DFT results

Within rSCAN, neutral interstitial K in KAgSiF6 (No. 149) (27-atom supercell, referenced to the pure elements) (remark: doubtful: it includes the strain energy of another functional's geometry) is found to have a formation energy E_f of -1.14 eV. A (010) film of Ti2Al (about 9 Å thick) was studied in HSE06, where its computed bandgap energy equals 0.00 eV. Within PBEsol, the (110) surface of RhSn4 (I41/acd) (4.4 Å film) is found to have a workfunction of 4.41 eV. Pb substituting for In (site 2 of 6) in In6AlP7 (R3m) (1 in 18) was studied in vdW-DF (remark: doubtful), where its total spin magnetic moment of the cell equals 0.198 μB and its largest on-site spin moment equals 0.037 μB. TaNbN2 (No. 164) was studied in LDA, where its DOS near EF (about ±0.4 eV) equals 0.275 states/eV per atom. Within SevenNet-l3i5 (machine-learned potential), NaLiBa2Nb4O12 (No. 139) (remark: doubtful: the cell and its end members may not have kept one structure) is found to have a mixing energy relative to NaBaNb2O6 and LiBaNb2O6 in the P4/mmm structure of -0.549 meV/atom. Within PBEsol, a (110)-oriented film of Zr3AlN (film thickness ~10 Å) is found to have a workfunction of 3.32 eV. Within PBEsol, a substitutional Cu impurity at the Si site in sinoite (disilicon dinitride oxide) (1 out of 16) (remark: doubtful: the cell isn't fully relaxed) is found to have a total spin magnetic moment of the cell of 3 μB and a largest on-site spin moment of 0.886 μB.